First-principles data

Ag4Se5Te (space group No. 87), (110) surface, 18.5 Å film
functional: r2SCAN meta-GGA
workfunction: 4.97 eV

Y3Pd4Ga4 (space group Immm)
functional: mBEEF
D(E) averaged from about 0.4 eV below to about 0.4 eV above E_F: 0.532 states/eV per atom